First-principles data

| Crystal | Space group | System | Method | Remark | Result |
|---|---|---|---|---|---|
| AlCd4O7Sc | P63/mmc, no. 194 | - | r²SCAN | - | density 5.814 g/cm³; mean distance to the nearest neighbour 2.081 Å; lattice constant a 3.408 Å; lattice constant c 35.98 Å; mean distance from the Cd site to its 4 nearest neighbours 2.170 Å |
| Ba2CoOsO6 | Fm-3m | - | r²SCAN | - | net moment 0.5 μB/atom |
| ZnAs2Te | R3m | +0.5% biaxial strain in the (0001) plane | rev-vdW-DF2 | - | mean electron mass 0.20 m_e |
| Cu2HgSSe3Si | Cm, no. 8 | - | r²SCAN | without LO-TO splitting | top optical phonon 465 cm-1 |